formula, system, theory, remark, result
theta-Al2Cu, P replacing Al, DFT (r2SCAN), not checked against measurements, lowest eigenvalue of the elastic dipole tensor (positive for lattice expansion) -3.3 eV; intermediate eigenvalue of the elastic dipole tensor (positive for lattice expansion) -1.9 eV; largest principal value of the elastic dipole tensor (positive for lattice expansion) 2.3 eV
2H-AlN, "O replacing N paired with O replacing N, most stable geometry for each charge state", DFT (r2SCAN), the pair may not be bound; not checked against measurements, "lowest principal value of the elastic dipole tensor for q = +2, E_F = E_VBM (positive = expansive) -7.6 eV; middle principal elastic dipole moment at charge +2, Fermi level at VBM (sign convention: positive expands the crystal) -6.9 eV; P_1 in the +2 charge state for E_F = E_v (elastic dipole principal values ordered P_1 ≥ P_2 ≥ P_3, positive for dilatation of the crystal) 9.6 eV"